Formula, Space group, Functional, K_0 [GPa]
CdGaSbTe, R3m, DFT-LDA, 50